DFT results

crystal	symmetry	functional	remark	result
Ba2Ga3Sn	Pmm2	DFT-r2SCAN	metallic, and in good metals electrons carry most of the heat	K/G 1.25; longitudinal sound velocity v<sub>L</sub> 3.97 km s⁻¹; transverse acoustic velocity 2.47 km s⁻¹; average elastic wave velocity v<sub>m</sub> 2.72 km s⁻¹; θ<sub>D</sub> 260 K; minimum lattice thermal conductivity κ<sub>min</sub> 0.51 W/(m·K)
ScTi4N5	Immm	DFT-r2SCAN	-	CIELAB lightness L* 77; a* value 11; b* value 57; C* 58
monoclinic HfVO<sub>4</sub>F	C2/m	DFT-r2SCAN	-	K/G 3.28; longitudinal sound velocity v<sub>L</sub> 5.85 km s⁻¹; transverse acoustic velocity 2.72 km s⁻¹; average elastic wave velocity v<sub>m</sub> 3.07 km s⁻¹; θ<sub>D</sub> 386 K; minimum lattice thermal conductivity κ<sub>min</sub> 1.1 W/(m·K)
monoclinic Zr<sub>8</sub>ZnSn<sub>2</sub>	C2/m	DFT-r2SCAN	-	net spin moment 0.08 μB/atom